Computed values

tetragonal NbNiSi in I4/mmm, #139, using the ZrNiSi cell parameters / DFT-r2SCAN / (ρλ)_c 11.04 10⁻¹⁶ Ω m²